Calculations on a Zn_i center in β-SiC (lowest-energy state along the hop path) with HSE06 (remark: not checked against measurements) yield an elastic dipole P at charge +2, Fermi level at the valence band maximum, with P_ij = P δ_ij (positive for expansion of the host) of 17.7 eV. Calculations on a Ga atom (with a share of the trapped electrons; neighbours O at 1.92, 1.93 and 1.96 Å; nearest metal Ga at 2.58 Å; 1.51 Å from the defect) at an O vacancy (charge 0; the missing O was bonded to 2 Ga and 1 Zn; nearest metals Ga at 1.5 Å, Ga at 1.6 Å, Zn at 2.1 Å, Zn at 3.4 Å and Ga at 3.5 Å) in amorphous phase of In-Ga-Zn-O with 1:2:1 cation stoichiometry with HSE06 on r2SCAN geometries (remark: such values missed their lab check; a learned potential made the glass) yield a ⁷¹Ga QCC (C_Q) of -23.2 MHz and an EFG asymmetry parameter η of 0.61.